{"compound": "Cu (copper)", "space_group": "Fm-3m", "system": "W_Cu-B_i pair, periodic simulation cell of 108 sites", "method": "r²SCAN", "W-B distance (in the most stable configuration found) [Å]": 2.04}